First-principles data

formula; space group; system; theory; remark; ΔEB(C 1s) relative to the perfect crystal (initial state, mean of 2 atoms 2.2 Å from the defect centre) [eV]; initial-state chemical shift of the carbon 1s binding energy for one atom 2.3 Å from the centre of the defect, referenced to the perfect lattice [eV]; ΔEB(Si 2p) relative to the perfect crystal (initial state, mean of 3 atoms 3.0 Å from the defect centre) [eV]; ΔEB(C 1s) relative to the perfect crystal (initial state, mean of 2 atoms 3.4 Å from the defect centre) [eV]; ΔEB(Si 2p) relative to the perfect crystal (initial state, mean of 2 atoms 3.5 Å from the defect centre) [eV]; ΔEB(Si 2p) relative to the perfect crystal (initial state, mean of 2 atoms 3.6 Å from the defect centre) [eV]
4H-SiC; P63mc; As on Si's site next to Cl on C's site, 4H polytype, charge +2, on the Si site with 4 C at 1.89 to 1.90 Å and the C site with 4 Si at 1.89 Å; r2SCAN meta-GGA; such values missed their lab check; 1.18; 1.44; 1.64; 1.04; 0.64; 0.56